Simulation summary

crystal; case; functional; remark; EIS − E(DB⁰) − E(H2, gas) [eV]; apparent activation energy relative to the separated neutral dangling bond and gas-phase H2 [eV]
near-interface Si dangling bond with three N back-bonds at Si3N4/GaN(1-100); 4.5 Å into the amorphous Si3N4 from interface 1, total charge 0, reaction: Si• + H2 → Si-H + H; RPBE; "one path at one site in one model; the released atom ends up bonded, not free; not checked against measurements"; 0.96; 1.46